## Mg4Sc4ZnCu [Cmmm]
SevenNet-l3i5 (machine-learned potential) results
remark: doubtful: it relaxed to a cell whose proportions differ from the given one's by over 8%
E_f: -0.15 eV/atom

## tetragonal VNi2Si2 [I4/mmm, no. 139]
HSE06 hybrid DFT results
E_f: -0.49 eV/atom

## rhombohedral Zn5S4Se [R3m, no. 160]
DFT (PBEsol) results
volume: 19.8 Å^3/atom

## tetragonal Ba2ScAuO4 [P4/mmm, no. 123], on the lattice of Ba2ScAgO4
r2SCAN0 results
calculated bandgap energy: 4.00 eV

## monoclinic Na2MgZrSe4 [P2/m, no. 10]
rSCAN results
electron effective mass m*: 0.51 m_0

## tetragonal Ti2Ag4Ni2B [I4/mmm, no. 139], on the lattice of Ti2Rh4Ni2B
HISS results
calculated bandgap energy: 0.00 eV

## orthorhombic Li2PdF3Br [Amm2, no. 38]
SevenNet-0 (machine-learned potential) results
E_f: -1.81 eV/atom

## rhombohedral MgS (magnesium sulphide) [R3m, no. 160]
HSE06 hybrid DFT results
calculated lowest direct band-gap energy E_dir: 4.525 eV

## Ga2Al2As3Sb [C2], -1% biaxial strain in the (001) plane
optB86b-vdW results
volume: 24.4 Å^3/atom

## cubic TiCuCoAl [F-43m, no. 216]
r2SCAN meta-GGA results
remark: doubtful: a missing or small moment may come from starting with too little spin, or none; without LO-TO splitting
maximum zone-center phonon frequency (no LO-TO splitting): 325 1/cm

## orthorhombic Sc3TaO7 [C222_1, no. 20]
DFT (PBEsol) results
minimum optical phonon frequency ω_min at the Γ point (imaginary modes negative): -63.90 1/cm

## La2YCd [P4/mmm]
HSE12+SOC results
remark: doubtful
electronic density of states near the Fermi level (within about 0.2 eV): 1.033 states/eV per atom

## monoclinic Be2HgZnS4 [Cm, no. 8]
HSE06 hybrid DFT results
⟨d⟩ from the S site to its 4 NNs: 2.294 angstrom

## D03 Fe3Ga [Fm-3m, no. 225]
r2SCAN meta-GGA results
magnetic moment: 1.92 μB/atom

## tetragonal TaNiGe2 [P4/mmm, no. 123]
r2SCAN meta-GGA results
density: 10.99 g/cc
average distance from each atom to its closest neighbor: 2.615 angstrom
length of lattice vector a: 3.094 angstrom
c-axis lattice parameter: 6.077 angstrom
⟨d⟩ from the Ge site to its 4 NNs: 2.562 angstrom

## trigonal GaAl3AsBi3 [P3m1, no. 156]
r2SCAN meta-GGA results
electronic density of states near the Fermi level (within about 0.2 eV): 0.055 states/eV per atom